[DFT (r2SCAN)] Hf2TaTiV4Ge4 (#38): density = 9.498 g/cm³, mean distance to the nearest neighbour = 2.610 Å, lattice constant a = 5.162 Å, lattice constant b = 5.161 Å, lattice constant c = 14.17 Å, mean distance from Ti to its 5 nearest neighbours = 2.674 Å
[DFT (PBEsol)] Hf2ScPdCu2Zn3 (#38): density = 9.682 g/cm³, mean distance to the nearest neighbour = 2.610 Å, mean distance from Sc to its 13 nearest neighbours = 2.917 Å
[DFT (PBEsol)] Ti8CoRhAl6 (#1): density = 4.780 g/cm³, mean distance to the nearest neighbour = 2.614 Å, lattice constant a = 5.543 Å, lattice constant b = 6.051 Å, lattice constant c = 7.748 Å, mean distance from Co to its 12 nearest neighbours = 2.728 Å
[DFT (PBEsol)] Zn4SeS3 (Cm): density = 4.528 g/cm³, mean distance to the nearest neighbour = 2.335 Å, lattice constant a = 14.23 Å, lattice constant b = 3.835 Å, lattice constant c = 6.637 Å, β of the conventional cell = 117.8 °
[DFT (PBEsol)] Cu2SnTeS2 (#9): density = 5.505 g/cm³, mean distance to the nearest neighbour = 2.359 Å, lattice constant a = 6.856 Å, lattice constant b = 11.91 Å, lattice constant c = 6.856 Å, β of the conventional cell = 109.5 °
[hybrid DFT (HSE06)] Rb4Al3InGa2 (#44): density = 3.467 g/cm³, mean distance to the nearest neighbour = 3.027 Å, lattice constant a = 6.394 Å, lattice constant b = 15.55 Å, lattice constant c = 6.525 Å, mean distance from Al to its 4 nearest neighbours = 2.687 Å
[DFT (r2SCAN)] Li14MnCuO9 (P3): density = 2.631 g/cm³, mean distance to the nearest neighbour = 1.898 Å, lattice constant a = 5.745 Å, lattice constant c = 7.939 Å, mean distance from Mn to its 4 nearest neighbours = 1.941 Å, mean distance from Cu to its 4 nearest neighbours = 1.995 Å
[DFT (r2SCAN)] Pb3Hg3SeTeS4 (#8): density = 7.283 g/cm³, mean distance to the nearest neighbour = 2.655 Å, lattice constant a = 15.36 Å, lattice constant b = 4.291 Å, lattice constant c = 11.10 Å, β of the conventional cell = 103.8 °
[DFT (PBEsol)] CdIn4Sn4 (Cm): density = 7.593 g/cm³, mean distance to the nearest neighbour = 3.220 Å, lattice constant b = 4.733 Å, lattice constant c = 9.765 Å, β of the conventional cell = 133.5 °, mean distance from In to its 12 nearest neighbours = 3.305 Å
[DFT (PBEsol)] In3Bi3TeSe5 (#8): density = 7.111 g/cm³, mean distance to the nearest neighbour = 2.989 Å, lattice constant a = 7.248 Å, lattice constant b = 12.54 Å, lattice constant c = 8.051 Å, β of the conventional cell = 107.6 °
[DFT (r2SCAN)] Y3LuSi4 (#8): density = 5.408 g/cm³, mean distance to the nearest neighbour = 2.708 Å, lattice constant a = 8.502 Å, lattice constant b = 7.636 Å, lattice constant c = 5.656 Å, β of the conventional cell = 112.1 °
[r2SCAN+D3(BJ)] HfTeSCl2 (#8): density = 5.337 g/cm³, mean distance to the nearest neighbour = 2.483 Å, lattice constant a = 6.416 Å, lattice constant b = 12.23 Å, lattice constant c = 6.875 Å, β of the conventional cell = 109.3 °